| compound | symmetry | method | remark | mixing enthalpy with respect to R-3m Ba2SrV2O8 and R-3m SrPb2V2O8 [meV per atom] |
|---|---|---|---|---|
| BaSrPbV2O8 | R3m | r2SCAN | doubtful: the cell and its end members may not have kept one structure | 0.243 |